Simulation summary

- Mg2Sn2SiO8 [C2/m, no. 12]: r²SCAN average distance from the Mg site to its 6 nearest neighbors 2.116 angstrom
- MgCrMoO6 [Cm]: PBEsol average distance from the Mg site to its 6 nearest neighbors 2.216 angstrom